{"compound": "IrLaSiN", "space_group": "#129", "system": "Al at the Si position, site fraction 1/8", "method": "PBEsol", "electronic DOS in a window of about ±0.4 eV centered on the Fermi energy [states/eV per atom]": 0.351}
{"compound": "La3Sb", "space_group": "#221", "method": "r2SCAN", "heat of formation [eV/atom]": -0.7}
{"compound": "Al4Ga3BN8", "space_group": "#8", "system": "Pb at the Ga position (site 2 of 2), site fraction 1/12", "method": "r2SCAN", "substitutional energy [eV]": 5.4}
{"compound": "Nb2W8Mo", "space_group": "C2/m", "method": "PET-MAD-S 1.6 (machine-learned potential)", "arithmetic mean of the Voigt and Reuss shear moduli [GPa]": 103.7, "polycrystalline Young's modulus (Hill) [GPa]": 266.1, "polycrystalline Poisson's ratio ν (Hill average)": 0.283, "polycrystalline longitudinal sound velocity [km/s]": 4.595, "aggregate shear-wave velocity VS [km/s]": 2.527, "Debye characteristic temperature from elastic data [K]": 330.8}
{"compound": "Sc2AsSb", "space_group": "#123", "method": "r2SCAN", "average volume per atom [Å³ per atom]": 23}
{"compound": "Ti4HfC2N3", "space_group": "#107", "system": "Nb at the Hf position, site fraction 1/5", "method": "r2SCAN", "remark": "doubtful", "substitutional energy [eV]": 1.3}
{"compound": "AuAgNa2Te2(11-20)", "space_group": "#187", "system": "4.7 Å slab", "method": "HSE06", "remark": "doubtful: it includes the strain energy of another functional's geometry", "surface energy per unit area [J m-2]": 0.3}
{"compound": "AgAuPd(100)", "space_group": "#5", "system": "9.2 Å slab", "method": "r2SCAN", "workfunction [eV]": 4.9}
{"compound": "Ga5AlP2As4", "space_group": "#12", "method": "PBEsol", "electronic DOS in a window of about ±0.4 eV centered on the Fermi energy [states/eV per atom]": 0.462, "arithmetic mean of the Voigt and Reuss shear moduli [GPa]": 26.90, "polycrystalline Young's modulus (Hill) [GPa]": 73.14, "polycrystalline Poisson's ratio ν (Hill average)": 0.359, "polycrystalline longitudinal sound velocity [km/s]": 4.631, "aggregate shear-wave velocity VS [km/s]": 2.171}
{"compound": "ScSrAs", "space_group": "#139", "method": "MACE-MPA-0 (machine-learned potential)", "lowest zone-centre optic mode frequency (negative when imaginary) [cm⁻¹]": 69.75}
{"compound": "rock-salt TiC", "method": "PBEsol", "electronic DOS in a window of about ±0.4 eV centered on the Fermi energy [states/eV per atom]": 0.163}
{"compound": "beta-KP2SbSe6", "system": "neutral Se monovacancy (site 3 of 6), 40-atom supercell", "method": "CAM-B3LYP", "theoretical largest Eg near the Fermi energy [eV]": 4.617, "theoretical gap between the highest occupied and lowest unoccupied levels [eV]": 4.617}
{"compound": "GaCoFeNb", "space_group": "#216", "method": "MACE-MPA-0 (machine-learned potential)", "average volume per atom [Å³ per atom]": 13}
{"compound": "Li2O", "space_group": "Fm-3m", "system": "Re substituting for Li, 2.5% Re", "method": "MS1", "total spin magnetic moment of the cell [μB]": 2, "largest atomic spin magnetic moment [μB]": 1.601}
{"compound": "KTl", "system": "(11-20) film, about 11 Å thick", "method": "r2SCAN", "workfunction [eV]": 2.5}
{"compound": "MoWNbTa", "system": "(110)-oriented film, ~9 Å thick, outermost Mo replaced by Ru", "method": "WC", "workfunction [eV]": 4.7}
{"compound": "Al4Ga3LaO12", "space_group": "#8", "method": "MACE-MPA-0+D3(BJ) (machine-learned potential)", "average volume per atom [Å³ per atom]": 12}
{"compound": "Ti3Hf2Ge4(100)", "space_group": "#14", "system": "12.9 Å slab", "method": "r2SCAN", "workfunction [eV]": 4.9}
{"compound": "alpha-CuSr2B2O6", "system": "neutral Cu-on-Sr antisite, 44-atom supercell", "method": "PBEsol", "mean outward relaxation of the nearest neighbours around the defect [Å]": -0.028, "displacement d_max of the most displaced host atom [Å]": 0.464}
{"compound": "V2Ni2SrO8", "space_group": "#148", "method": "HSE06", "theoretical largest Eg near the Fermi energy [eV]": 4.059, "theoretical gap between the highest occupied and lowest unoccupied levels [eV]": 4.059, "largest atomic spin magnetic moment [μB]": 1.717}
{"compound": "HfCu2S3(110)", "space_group": "#12", "system": "3.6 Å slab", "method": "SOGGA", "ionization energy [eV]": 5.4}
{"compound": "Cu4Pd", "space_group": "#12", "method": "r2SCAN", "unit-cell edge length a [Å]": 8.146, "lattice constant b [Å]": 3.672, "unit-cell edge length c [Å]": 5.756}
{"compound": "Y4PSe2S", "space_group": "#10", "system": "Br at the S position, site fraction 1/4", "method": "r2SCAN", "substitutional energy [eV]": 2.4}
{"compound": "Ti5Se4(001)", "space_group": "#87", "system": "3.4 Å slab", "method": "r²SCAN+SOC", "ionization energy [eV]": 3.8}